gas-phase dissociation Mo(NtBu)Br2⁺ → MoBr2 + NtBu⁺ (rearranged) by ωB97M-V//ωB97X-D3(BJ) (remark: not checked against measurements) -> dissociation energy at 0 K 2.90 eV